Within LDA, a neutral N vacancy (next to 1 Ge and 2 Si) in Ge3Si3N8 (P-6) (28-atom cell, from the pure elements) (remark: doubtful: it includes the strain energy of another functional's geometry) is found to have an energy of formation of 5.2 eV.
A neutral O vacancy defect (v<sub>O</sub>) (site 2 of 4) in Mg<sub>2</sub>CdZnO<sub>4</sub> (Pmm2) (cell size N<sub>atoms</sub> = 32) was studied in HSE06, where its computed widest gap in the density of states around E<sub>F</sub> equals 3.015 eV and its computed HOMO-LUMO gap equals 3.015 eV.
Within optB88-vdW, ReSb<sub>4</sub> (P-1) (remark: doubtful: it includes the strain energy of another functional's geometry) is found to have a heat of formation of 0.4 eV/atom.
As<sub>2</sub>SSeCl<sub>2</sub> (P2<sub>1</sub>/m) was studied in LDA, where its computed bandgap equals 1.2 eV.
Ga<sub>4</sub>Al<sub>3</sub>PAs<sub>6</sub> (R3m) was studied in PET-OMat-S+D3(BJ) (machine-learned potential), where its B<sub>0</sub> equals 71 GPa.
A (101)-oriented surface of KFe<sub>2</sub>As<sub>2</sub> (I4/mmm) (3.6 Å thick film) was studied in PBE (remark: doubtful), where its near-Fermi-level density of states (DOS, window half-width ≈ 0.2 eV) equals 0.663 states/eV per atom.
A (001)-oriented surface of HfSnO<sub>4</sub> (P2/c) (5.3 Å thick film) was studied in HSE06@PBE, where its E<sub>vac</sub> − E<sub>CBM</sub> equals 3.5 eV.
Within PBE, YScIn<sub>2</sub>N<sub>4</sub> (Cm) is found to have a computed widest gap in the density of states around E<sub>F</sub> of 1.054 eV and a computed HOMO-LUMO gap of 1.054 eV.
Al<sub>2</sub>InGaO<sub>6</sub> (R3) was studied in MS2 (remark: doubtful), where its directionally averaged hole effective mass (harmonic mean) equals 1.641 m0.
A neutral Nb vacancy in NbWSSe3 (P3m1) (24-atom cell) was studied in LDA, where its near-Fermi-level density of states (DOS, window half-width ≈ 0.4 eV) equals 0.293 states/eV per atom.
Within LDA, the (001) surface of Ge4Si (C2/m) (11.0 Å film, hydrogen-capped) is found to have an E<sub>vac</sub> − E<sub>CBM</sub> of 3.7 eV.
A (110)-oriented surface of tetragonal WSi<sub>2</sub> (I4/mmm) (6.8 Å thick film) was studied in r2SCAN+SOC (remark: doubtful: it includes the strain energy of another functional's geometry), where its E<sub>surf</sub> equals 2.4 J m-2.
Within r2SCAN+rVV10, a (10-10)-oriented surface of TaGeC<sub>2</sub> (P6<sub>3</sub>mc) (11.3 Å thick film) is found to have a WF of 4.8 eV.
A (010)-oriented surface of chalcostibite-type CuSbSe<sub>2</sub> (6.1 Å thick film) was studied in PBE, where its E<sub>vac</sub> − E<sub>CBM</sub> equals 4.2 eV. In experiments on CuSbSe2 (Pnma), the electron affinity is 3.84 eV (hydrazine solution-processed film, from valence band edge plus gap).
A (110)-oriented surface of NaCl-type InTe (8.7 Å thick film) was studied in PBEsol (remark: doubtful), where its near-Fermi-level density of states (DOS, window half-width ≈ 0.2 eV) equals 0.459 states/eV per atom.
Cu<sub>3</sub>InGa<sub>2</sub>S<sub>3</sub>Se<sub>3</sub> (P31m) was studied in PBEsol, where its V/N equals 21 Å^3/atom.
A (001)-oriented surface of rutile-type CaBr<sub>2</sub> (8.8 Å thick film) was studied in PBE, where its E<sub>surf</sub> equals 0.3 J m-2.
A neutral Zn vacancy defect (v<sub>Zn</sub>) (6-fold site) in tetragonal Zn<sub>2</sub>TiO<sub>4</sub> (28-atom supercell, referenced to the pure elements) was studied in PET-OMat-S (machine-learned potential), where its energy of formation equals 4.6 eV.
Within PBE+D3(BJ), an isolated sheet of HfSnS<sub>2</sub>Te<sub>2</sub> (Pm) (1-layer-thick film) is found to have an energy of cleavage of 0.3 J m-2.
An isolated sheet of CdCl<sub>2</sub> (R-3m) (2 ML) was studied in r2SCAN+D3(BJ), where its ionisation energy equals 8.3 eV.
Within PBE, a neutral P antisite on the Se site (P<sub>Se</sub>) in Mg<sub>4</sub>P<sub>2</sub>Se (P4/mmm) (cell size N<sub>atoms</sub> = 28) is found to have a near-Fermi-level density of states (DOS, window half-width ≈ 0.4 eV) of 0.486 states/eV per atom.
A (11-20)-oriented surface of ordered In<sub>0.5</sub>Ga<sub>0.5</sub>N (P3m1) (10.0 Å thick film) was studied in LDA, where its E<sub>surf</sub> equals 1.5 J m-2.
The (001) surface of NiNbO4 (P2/c) (5.0 Å film) was studied in r2SCAN, where its mean nearest-neighbour distance equals 1.853 Å, its z<sub>max</sub> − z<sub>min</sub> of the slab's atomic positions equals 4.148 Å and its smallest interatomic separation equals 1.829 Å.
A neutral N vacancy defect (v<sub>N</sub>) (next to 6 Ti) in ZrTi<sub>2</sub>N<sub>3</sub> (P-3m1) (24-atom supercell, referenced to the pure elements) was studied in PET-OMat-S (machine-learned potential), where its energy of formation equals 2.7 eV.